DFT results

formula	space group	theory	result
tetragonal Fr2KTaTe4	I-42m	r²SCAN+rVV10	shortest Ta–Te distance 2.62 Å; shortest K–Te distance 3.43 Å; shortest Fr–Te distance 3.79 Å
trigonal RbHoSnI6	P312	r²SCAN+rVV10	shortest Ho–I distance 3.01 Å; shortest Sn–I distance 3.16 Å; shortest Rb–I distance 3.58 Å
hexagonal BaSn3	P6_3/mmc	r2SCAN	smallest tin–tin separation d_min 3.08 Å; shortest Ba–Sn distance 3.69 Å
tetragonal K4ZrTe4	P4_2/nmc	r²SCAN+rVV10	shortest Zr–Te distance 2.73 Å; shortest K–Te distance 3.52 Å
monoclinic Ca3Sc2Bi4	C2/m	r²SCAN+rVV10	shortest Sc–Bi distance 2.91 Å; shortest Ca–Bi distance 3.15 Å
tetragonal Ni2Pd2SnSi	P4mm	r2SCAN	shortest Ni–Si distance 2.27 Å; shortest Pd–Si distance 2.35 Å; shortest Ni–Sn distance 2.55 Å
orthorhombic CsGaSnTe3	Cmcm	r²SCAN+rVV10	shortest Ga–Te distance 2.61 Å; shortest Sn–Te distance 3.08 Å; shortest Cs–Te distance 3.85 Å
tetragonal ScPt7Si2	I4/mmm	r2SCAN	shortest Pt–Si distance 2.43 Å; shortest Sc–Pt distance 2.81 Å
tetragonal RhSn2	I4/mcm	r2SCAN	shortest Rh–Sn distance 2.80 Å
tetragonal Ca2Pd5Sn	I4mm	r2SCAN	shortest Pd–Sn distance 2.81 Å; smallest palladium–palladium separation d_min 2.84 Å; shortest Ca–Pd distance 2.86 Å
orthorhombic Sn4SeS3	Pmn2_1	r²SCAN+rVV10	shortest Sn–S distance 2.57 Å; shortest Sn–Se distance 2.69 Å
trigonal CsMnAcBr6	P-31c	r²SCAN+U+rVV10	shortest Mn–Br distance 2.71 Å; shortest Ac–Br distance 3.03 Å; shortest Cs–Br distance 3.55 Å